Calculated properties

Q: What does HSE06 hybrid DFT give for Ca2YRuO6 (space group P21/c)?
A: The electronic permittivity is 4.81, the refractive index is 2.19, the birefringence is 0.047, the reflectance below the gap is 0.140 and the electronic polarisability is 17.0 Å³ per formula unit.